Calculations on Ga2Cu6Mn (space group #12) with r²SCAN yield a mean Bader basin volume (Mn) of 11.3 Å³, a mean Bader basin volume (Cu) of 12.8 Å³ and a mean Bader basin volume (Ga) of 14.6 Å³.
Calculations on HfS2I2 (space group C2/m) with r2SCAN+rVV10 yield a mean Bader basin volume (Hf) of 12.9 Å³, a mean Bader basin volume (S) of 26.5 Å³ and a mean Bader basin volume (I) of 42.6 Å³.
Calculations on Ba3ZnSn3 (space group C2/m) with r²SCAN yield a mean Bader basin volume (Ba) of 31.3 Å³, a mean Bader basin volume (Zn) of 24.1 Å³ and a mean Bader basin volume (Sn) of 42.9 Å³.
With r2SCAN+U, we obtain for Mn6Sr12O23 (space group #2) a mean Bader basin volume (Sr) of 16.0 Å³, a mean Bader basin volume (Mn) of 7.5 Å³ and a mean Bader basin volume (O) of 13.3 Å³.
With r²SCAN, we obtain for platinum disulfide (PtS2) (space group #227) a mean Bader basin volume (Pt) of 15.9 Å³ and a mean Bader basin volume (S) of 23.3 Å³.
Calculations on Sr6BiSb2As (space group P21/c) with r2SCAN+rVV10 yield a mean Bader basin volume (Sr) of 24.1 Å³, a mean Bader basin volume (Bi) of 64.3 Å³, a mean Bader basin volume (Sb) of 68.8 Å³ and a mean Bader basin volume (As) of 50.9 Å³.
Calculations on Ca5CrN5 (space group Pbcm) with r²SCAN yield a mean Bader basin volume (Ca) of 13.1 Å³, a mean Bader basin volume (Cr) of 8.5 Å³ and a mean Bader basin volume (N) of 18.5 Å³.
Calculations on AgTeI3 (space group #1) with r2SCAN+rVV10 yield a mean Bader basin volume (Ag) of 22.6 Å³, a mean Bader basin volume (Te) of 31.8 Å³ and a mean Bader basin volume (I) of 44.1 Å³.